Calculated properties

With LDA, we obtain for CsNa2H2F (Immm) a calculated band gap of 2.57 eV.

With SOGGA11, we obtain for LaScZn$_4$ (P6/mmm) a calculated band gap of 0.00 eV.

With N12, we obtain for L10 AuCu (P4/mmm) (uniaxial ε_[001] = -2.4%, ε$_⊥$ = 0) a calculated band gap of 0.00 eV.

Calculations on HfTe (I41md) (+2.25% shear strain between [110] and [001]) with PBEsol yield a calculated band gap of 0.00 eV.

Calculations on Al3TaO7 (C2221) with HSEsol yield a calculated band gap of 4.52 eV.

With AM05, we obtain for TiNbN (P4/nmm) a calculated band gap of 0.00 eV.

With HSE06, we obtain for Cs$_2$WO$_2$S$_2$ (C2/c) a calculated band gap of 3.68 eV.

Calculations on BaPd2Al3 (P6/mmm) (on the lattice of BaCu2Al3) with r2SCAN yield a calculated band gap of 0.00 eV.